Simulation summary

formula; space group; case; theory; energy relative to the unstrained cell [meV/atom]; mean in-plane stress, positive in tension [GPa]
CGe; P-6m2; (0001) in-plane biaxial strain of -1%; TM; 4.143; -5.069